Task: estimate the DFT (PBEsol) result for a Ga-on-Si substitution (Ga$_{Si}$) (site 6 of 9) in GeSi$_{9}$ (Cm, No. 8) (on 1 of 27 sublattice sites).
Answer: computed largest spacing between adjacent energy levels near the Fermi level 0.510 eV and computed E$_{LUMO}$ − E$_{HOMO}$ 0.000 eV

Q: What does DFT (LDA) give for a Ni-on-Rh substitution (Ni$_{Rh}$) in Ru$_{3}$RhAl$_{4}$ (Im-3m, No. 229) (on 1 of 4 sublattice sites)?
A: The ΔE$_{sub}$ is 0.69 eV.

Task: estimate the RPBE result for fcc Ru(111) (d$_{slab}$ = 10.9 Å).
Answer: average DOS within approximately ±0.2 eV of the Fermi level 1.246 states/eV per atom

Task: estimate the PBE+D3(BJ) result for a nanosheet of AgSO$_{3}$F (C2/m, No. 12) (thickness of 2 layers).
Answer: cleaving energy 0.33 J m⁻²

Task: estimate the r²SCAN+D3(BJ)-ATM result for a Sb-on-Te substitution (Sb$_{Te}$) (site 2 of 2) in Mg$_{4}$S$_{3}$Te (Pm, No. 6) (on 1 of 4 sublattice sites) (remark: doubtful: it includes the strain energy of another functional's geometry).
Answer: ΔE$_{sub}$ 2.33 eV

Task: estimate the DFT (PBE) result for the (010) surface of AlBN2 (Pmc21) (5.0 Å film).
Answer: surface energy σ 1.54 J m⁻²

Task: estimate the MACE-MPA-0 (machine-learned potential) result for Be$_{8}$SbTe$_{7}$ (Fmm2, No. 42) (closely spaced dopants).
Answer: pair association energy (negative favors association) -0.131 eV

Q: What does DFT (r2SCAN) give for a Si-on-P substitution (Si$_{P}$) (next to 3 Al and 1 In) in InAl$_{3}$P$_{2}$As$_{2}$ (Pm, No. 6) ((001) biaxial strain ε = +2.4% ({0001} in hexagonal indices), substitution fraction 1/8) (remark: doubtful: the moment doesn't fit the electron count, so bands are partly filled on this k-mesh)?
A: The cell spin magnetic moment is 0.689 Bohr magnetons and the largest single-site spin moment (m$_{max}$) is 0.083 Bohr magnetons.

Q: What does rev-vdW-DF2 give for HfTi$_{3}$N$_{2}$ (Amm2, No. 38)?
A: The average DOS within approximately ±0.2 eV of the Fermi level is 0.486 states/eV per atom.

Task: estimate the DFT (PBEsol) result for a (001) slab of TiSi$_{2}$ (thickness ~7 Å, Ni replacing the outermost Si atoms).
Answer: average DOS within approximately ±0.2 eV of the Fermi level 1.059 states/eV per atom

Q: What does MS2 give for a Ta-on-Nb substitution (Ta$_{Nb}$) in L21 NbRu$_{2}$Al (on 1 of 8 sublattice sites)?
A: The average DOS within approximately ±0.4 eV of the Fermi level is 0.069 states/eV per atom.

Q: What does rVV10 give for a nanosheet of Ge$_{2}$SbInS$_{5}$ (P3m1, No. 156) (1L nanosheet)?
A: The cleaving energy is 0.38 J m⁻².